Compound, Case, Theory, Remark, "Transition-state level on the energy profile, with the gas-phase reactant as zero [eV]"
the reaction Mo(CH2CHCH2)Cp(CO)2* → Mo(CH2CHCH2)(CO)2* + (Cp)* on Mo(110) precovered with 1.1 (Cp) per nm², 1.75 nm² cell, RPBE//rev-vdW-DF2, the saddle has no imaginary mode on a rigid slab; a lower path may have been missed; DFT didn't follow the whole path, 0.25
CH3CH(CH3)OH* → CH3CH(CH3)O* + H* on Ru(0001) already carrying 2.0 × 10¹⁴ CH2CHCHCH2/cm², 1.02 nm² surface supercell, r²SCAN+rVV10//rev-vdW-DF2, the same calculation in rev-vdW-DF2 missed its lab check on clean surfaces' barriers; any barrier to entering the layer is left out, -0.27
reaction Ir(cod)(Cp)* → Ir(cyclo[CCHCHCHCH])(cod)* + H* on Ir(111) precovered with 7.4 O per nm², "1.61 nm² cell, cod: 1,5-cyclooctadiene", r²SCAN+rVV10//rev-vdW-DF2, "the same calculation in rev-vdW-DF2 missed its lab check on clean surfaces' barriers; the barrier may be too high, as the path starts above the reactants' lowest state; any barrier to entering the layer is left out", -1.04